First-principles data

Crystal & Symmetry & Case & Method & Remark & CBM depth below vacuum [eV] \\
\hline
BaGeP2 & I-42d & (110) surface, 15.2 Å film & r2SCAN+SOC & - & 2.83 \\
TlCl (thallium chloride) & Fm-3m & (001)-oriented surface, 12.7-Å-thick slab & DFT (LDA) & - & 3.00 \\
Cu2SiS3 & - & (010) film, approximately 11 Å thick, indexed in the ordered unit cell, with O on the outermost S sites & DFT (r2SCAN) & - & 3.84 \\
VBiO3 & Pnma & (100) surface, 8.4 Å film & hybrid DFT (HSE06) & doubtful: this k-mesh is coarse for a metal & 3.15 \\
BaSiF6 (barium hexafluorosilicate) & Fm-3m & (110)-oriented surface, 15.1-Å-thick slab & hybrid DFT (HSE06) & - & 1.96 \\
GaInAgLa(110) & F-43m & 5.0-Å-thick slab & hybrid DFT (HSE06) & - & 3.43 \\
SrSn2Te3 & P-3m1 & (11-20) surface, 4.5 Å film & HISS & - & 2.75 \\
MoSSe & Pnnm & sheet, 2-layer slab & HSE06+D3 & - & 3.83 \\
GaIn5TeSe5 & - & sheet & DFT-PBEsol & doubtful & 4.30 \\
AgKSe(100) & P4/nmm & 4.4-Å-thick slab & DFT-PBEsol & - & 2.04 \\
Ga2TeS & P-3m1 & sheet, 4-layer slab & DFT (LDA) & - & 4.95 \\
Ti2Sn3S4Se6 & Cm & sheet, 1 layer & rVV10 & doubtful & 5.59 \\